DFT results

We ran DFT-PBEsol on tetragonal TiSiC2 [P-4m2, no. 115] and found that its Debye temperature from elastic wave velocities is 592.8 K.
We ran DFT-PBEsol on HfWC [P3m1] (remark: doubtful) and found that its e-ph resistivity at room temperature (I ∥ ab) is 92.35 μΩ-cm, its phonon-limited resistivity along the c axis at room temperature is 85.16 μΩ-cm, its electron-phonon coupling parameter is 0.207 and its electronic mean free path at room temperature is 5.527 nm.